Calculated properties

[r2SCANh] ZnVAs2S6 (C2): band gap by r2SCANh = 1.61 eV, excess of the least direct gap over the band gap by r2SCANh = 0.13 eV
[r2SCAN meta-GGA] (10-17)-oriented Fe3MnZr2 surface (No. 166): surface energy = 2.39 J/m²